DFT results

At the r2SCAN+rVV10 level, SrYBi in #139 shows a V<sub>zz</sub> at the Sr nucleus of -2.85 ×10²¹ V/m², a Sr-site field-gradient asymmetry parameter of 0.00, a size of the Sr NMR quadrupolar coupling C<sub>Q</sub> of 21.0 MHz, a highest nuclear quadrupole resonance frequency of strontium of 3.50 MHz, a V<sub>zz</sub> at the Y nucleus of -6.23 ×10²¹ V/m² and an Y-site field-gradient asymmetry parameter of 0.46.